DFT results

corundum (Al2O3), point defect Na_Al, charge -1, spin 1/2, about C1 symmetry, nucleus: Al with 6 O at 1.86 to 1.97 Å, 2.92 Å from the atom with the most spin
functional: DD-PBE0 on HSE06 geometries
remark: the isotropic part lacks core polarization
a_iso(²⁷Al): -6.43 MHz
b(²⁷Al) = (A_∥ − A_iso)/2: 0.70 MHz

wurtzite AlN [P63mc], point defect Os_Al, charge +2, spin 1/2, about Cs symmetry, nucleus: Al with 4 N at 1.85 to 1.98 Å, 2.99 Å from the atom with the most spin, mean of 2 alike
functional: r2SCAN on HSE06 geometries
remark: the isotropic part lacks core polarization
a_iso(²⁷Al): 22.7 MHz
b(²⁷Al) = (A_∥ − A_iso)/2: 2.56 MHz